Q: What does N12 give for ScAuIn5 (P4/mmm)?
A: The volume is 23.1 Å³ per atom.

Task: estimate the r²SCAN result for PtCuPTe2 (Cmc21).
Answer: volume 21.6 Å³ per atom